First-principles data

Crystal & Case & Theory & Remark & ¹⁷O quadrupolar coupling constant C_Q [MHz] & Asymmetry parameter of the nuclear quadrupole interaction \\
\hline
amorphous InGaZnO4 & O atom (of a hydroxyl; neighbours Ga at 1.86 Å (which has 5 O), In at 2.14 Å (5 O); H at 0.982 Å; 0.98 Å from the defect) at interstitial H (charge -1; as a hydroxyl; nearest metals Ga at 2.3 Å, In at 2.8 Å, In at 2.9 Å, In at 3.2 Å and In at 3.3 Å) & HSE06 on r²SCAN geometries & such values missed their lab check; a learned potential made the glass; it may ionize in a larger cell; metals trap two of the electrons, and in HSE06 such forms are almost never as stable as charge +1 & 6.77 & 0.69 \\